VAlO3 (0001) [R-3], d_slab = 18.2 Å
functional: PET-OMat-S (machine-learned potential)
γ_surf: 1.36 J m⁻²

Ni2Cu (11-20) [P-3m1], d_slab = 6.3 Å
functional: PET-OMat-S (machine-learned potential)
γ_surf: 2.22 J m⁻²

LiNi2Sn (1 1 0) [Fm-3m], d_slab = 8.5 Å
functional: DFT-LDA
remark: doubtful: it includes the strain energy of another functional's geometry
γ_surf: 1.28 J m⁻²

InAlNSb (11-20) [R3m], d_slab = 5.8 Å
functional: DFT-LDA
γ_surf: 0.59 J m⁻²

Cd3Zn2S3Se2 (11-20) [R3m], d_slab = 8.1 Å
functional: DFT (PBE)
remark: doubtful: it includes the strain energy of another functional's geometry
γ_surf: 0.31 J m⁻²

β-ytterbium (0 0 1), d_slab = 16.1 Å
functional: LAK
remark: doubtful: it includes the strain energy of another functional's geometry
γ_surf: 0.46 J m⁻²

D022 titanium trialuminide (1 0 0), d_slab = 3.8 Å
functional: DFT (PBE)
remark: doubtful: it includes the strain energy of another functional's geometry
γ_surf: 1.75 J m⁻²

MnTiAsSb [P3m1], (11-20) surface, 7.5 Å film
functional: MACE-MPA-0 (machine-learned potential)
γ_surf: 1.11 J m⁻²

Mn2Fe3 (0 1 0) [Fmmm], d_slab = 5.9 Å
functional: DFT (PBEsol)
remark: doubtful
γ_surf: 3.08 J m⁻²

InBAs2 (11-20) [R3m], d_slab = 5.7 Å
functional: MACE-MPA-0 (machine-learned potential)
γ_surf: 0.06 J m⁻²

InI [Cmcm], (001) surface, 14.1 Å film
functional: PET-OMAD-S (machine-learned potential)
γ_surf: 0.18 J m⁻²

CaZnO2 (11-20) [R-3m], d_slab = 4.8 Å
functional: rigid-ion Morse (force field)
γ_surf: 1.41 J m⁻²

Ga3PAs2 (0 1 0) [Imm2], d_slab = 11.8 Å
functional: DFT-LDA
γ_surf: 0.82 J m⁻²

Mn3Ir [P63/mmc], (0001) surface, 8.1 Å film
functional: DFT (PBE)
remark: doubtful
γ_surf: 2.64 J m⁻²

B19 MoIr [Pmma], (100) surface, 11.1 Å film
functional: DFT (PBE)
γ_surf: 2.52 J m⁻²

Cs2PtCl3I3 (11-20) [R3m], d_slab = 12.1 Å
functional: SevenNet-l3i5 (machine-learned potential)
γ_surf: 0.03 J m⁻²